First-principles data

1. HgAg2GeS4 [I-4, no. 82]: PET-OMAD-S (machine-learned potential) K_0 62 GPa
2. InCo2Ta [Fm-3m, no. 225]: PET-OMat-S (machine-learned potential) K_0 181 GPa
3. HgCd4STe4 [R3m, no. 160]: Stillinger-Weber (force field) K_0 46 GPa
4. Bi4Pd8Ag3Y [I4/mmm, no. 139]: PET-MAD-S 1.6 (machine-learned potential) (remark: doubtful: it relaxed to a cell whose proportions differ from the given one's by over 8%) K_0 108 GPa